First-principles data

compound, system, method, remark, result
"adsorbed CF3 on alpha-quartz SiO2(0001), 9.7 geminal SiOH/nm²", "intact molecule, surface coverage 0.70 nm^-2", ωB97M-V//r2SCAN+rVV10, the same calculation in r2SCAN+rVV10 missed its lab check, "adsorption energy, negative when adsorption is favourable -0.21 eV"
sapphire (Al2O3), "missing oxygen atom (VO), charge -1, spin 1/2, about C1 symmetry, nucleus: Al with 5 O at 1.89 to 2.04 Å, with the most spin", HSE06 hybrid DFT, this charge is never the stable one; the isotropic part lacks core polarization, smallest-magnitude principal value of the ²⁷Al hyperfine tensor 707 MHz; intermediate-magnitude principal value of the ²⁷Al hyperfine tensor 708 MHz; ²⁷Al principal hyperfine constant Aii (largest in magnitude) 773 MHz